r2SCAN gives the TaW<sub>2</sub>Mo (0 1 0) surface [Cmm2] (9.0 Å film) (remark: doubtful: it includes the strain energy of another functional's geometry) an E<sub>surf</sub> of 3.11 J/m².
RPBE predicts that the ordered Mg<sub>0.5</sub>Hg<sub>0.25</sub>Zn<sub>0.25</sub>Te (11-20) surface [R3m] (11.4 Å film) (remark: doubtful: it includes the strain energy of another functional's geometry) has an E<sub>surf</sub> of 0.20 J/m².
PBE gives the InGa<sub>2</sub>Sb<sub>3</sub> (0 1 0) surface [Cm] (20.2 Å film) an E<sub>surf</sub> of 0.42 J/m².
LDA gives the sphalerite-type CdTe (1 1 0) surface (9.1 Å film) an E<sub>surf</sub> of 0.35 J/m².
PBEsol predicts that the In<sub>5</sub>NP<sub>3</sub>As (0 1 0) surface [Imm2] (6.1 Å film) has an E<sub>surf</sub> of 0.74 J/m².
rigid-ion Morse (force field) gives the α-quartz GeO<sub>2</sub> (0001) surface (5.8 Å film) an E<sub>surf</sub> of 2.29 J/m².
vdW-DF-cx predicts that the (110) surface of Ta3MoCo2 [Fmm2] (8.5 Å film) (remark: doubtful: it includes the strain energy of another functional's geometry) has an E<sub>surf</sub> of 3.29 J/m².
PBE predicts that the ordered HgSe<sub>0.4</sub>Te<sub>0.6</sub> (1 0 0) surface [Imm2] (6.9 Å film) has an E<sub>surf</sub> of 0.13 J/m².
PET-OMAD-S (machine-learned potential) gives the (010) surface of SnSi5C2 [Cm] (7.1 Å film) an E<sub>surf</sub> of 1.23 J/m².
PBEsol gives the SnSi<sub>4</sub>C<sub>3</sub>Ge<sub>2</sub> (1 0 0) surface [I-4m2] (3.5 Å film) an E<sub>surf</sub> of 0.94 J/m².
PBEsol gives the (11-20) surface of WMo3N4 [P-6m2] (7.1 Å film) an E<sub>surf</sub> of 2.76 J/m².
PBE+D3(BJ) gives the (10-10) surface of wurtzite HgTe [P63mc] (16.0 Å film) (remark: doubtful: it includes the strain energy of another functional's geometry) an E<sub>surf</sub> of 0.26 J/m².